Simulation summary

cubic Zr₇Te (space group Fm3̄m), neutral H at an interstitial site (Hᵢ), 32-atom supercell, Zr-rich conditions / PBEsol / E_form -0.58 eV
tetragonal YbPb (space group P4/mmm), neutral vacancy on the Pb sublattice (V_Pb), 32-atom supercell, Pb-rich conditions / r2SCAN+D3(BJ) (remark: doubtful: it includes the strain energy of another functional's geometry) / E_form 1.56 eV
CaCoC2O6 (space group R-3), neutral Co vacancy, 40-atom cell, from the pure elements / HSE06 (remark: doubtful: it includes the strain energy of another functional's geometry) / E_form 6.60 eV
tetragonal TiCrIr₆ (space group P4/mmm), neutral Cr-on-Ti antisite (Cr_Ti), vs. pure elements, 32 atoms/cell / r²SCAN / E_form 1.99 eV
monoclinic AgSn₂InTe₄ (space group P2/m), neutral vacancy on the Ag sublattice (V_Ag), vs. pure elements, 32 atoms/cell / r²SCAN / E_form 0.16 eV
VB3 (space group C2/m), neutral V vacancy, 24-atom cell, V-rich / vdW-DF3-opt1 (remark: doubtful: it includes the strain energy of another functional's geometry) / E_form 4.76 eV
rhombohedral Mg₄NiCu₂ (space group R3̄m), neutral native Cu interstitial (Cuᵢ), vs. pure elements, 28 atoms/cell / PET-OMat-S (machine-learned potential) / E_form -0.27 eV
tetragonal Tl₂SeBr₆ (space group I4/m), neutral vacancy on the Tl sublattice (V_Tl), vs. pure elements, 36 atoms/cell / HSE06 (remark: doubtful: it includes the strain energy of another functional's geometry) / E_form 3.19 eV